Calculated properties

compound & space group & system & theory & remark & result \\
\hline
LuYO2(O2) & Cm, #8 & - & r2SCAN meta-GGA & - & nearest neighbours (O–O) 1.47 Å; nearest neighbours (Lu–O) 2.21 Å; nearest neighbours (Y–O) 2.23 Å \\
Ca4BiSbO(110) surface & I4mm, #107 & outermost layer half a layer of Ca, subsurface Ca2BiSbO & r²SCAN+rVV10 & - & surface energy 0.88 J/m² \\
Ba2LaBiO6 & C2/m, #12 & substitutional N impurity at the O site, site 8j at 0.04 0.26 0.31 & DD-RSH-CAM & - & transition level above valence band (+3/+2) 0.53 eV; transition level below conduction band (+3/+2) 4.10 eV; transition level above valence band (0/-1) 2.87 eV; transition level below conduction band (0/-1) 1.76 eV \\
L21 Pd2MnGe(100) surface & - & outermost layer 2 Pd, subsurface MnGe and, on the other side, outermost layer MnGe, subsurface 2 Pd & r2SCAN meta-GGA & - & mean surface energy 1.38 J/m²; mean tensile surface stress averaged over directions 2.1 N/m \\
BaB2S3O13 & Pnma, #62 & neutral missing O atom, site 4c at 0.05 0.25 0.96, O-rich & r2SCAN meta-GGA & - & formation energy 2.24 eV \\
yttrium carbodiimide & C2/m, #12 & missing Y atom & r²SCAN with HSE06 band edges & further charges may be stable & transition level above valence band (-2/-3) 1.84 eV; transition level below conduction band (-2/-3) 1.73 eV \\
Ba3Bi2O7(103) surface & I4/mmm, #139 & outermost layer O, subsurface Ba and BiO and, on the other side, outermost layer O, subsurface BiO & r2SCAN meta-GGA & - & mean surface energy 0.76 J/m²; mean tensile surface stress averaged over directions 1.1 N/m \\
TiSn9O20(010) surface & C2/m, #12 & outermost layer 5 O, subsurface TiSn9O10 & r2SCAN meta-GGA & - & filled surface states above valence top 0.45 eV; empty surface states below conduction bottom 0.23 eV; tensile surface stress averaged over directions 0.7 N/m \\
Ag2SnTe2S & Cmc2_1, #36 & antisite S on the Te sublattice, in the growth that favours it most & r²SCAN+rVV10 with HSE06 band edges & - & formation energy with Fermi level in mid gap 0.17 eV \\
BxPd1−xN (x = 0.967) & P6_3/mmc, #194 & random mixed crystal & r²SCAN+rVV10 & The cell didn't keep the structure that is given, since its atoms moved up to 1.3 Å from their sites, the atoms of one kind of site moved 0.32 Å together and it was strained by 11%, so its values are those of a distorted form & volume 9.1 Å³ per atom \\
ordered In0.25Ga0.75N & Cm, #8 & missing In atom, in equilibrium with the phases into which the crystal would decompose & r²SCAN with HSE06 band edges & further charges may be stable & formation energy with Fermi level at valence band top (charge -3) 11.31 eV \\
USb2O6 & C2/m, #12 & - & r²SCAN+rVV10 & - & exfoliation energy 35.7 meV/Å²; exfoliation energy 107 meV/atom; layer ionisation energy 6.64 eV; layer electron affinity 4.16 eV \\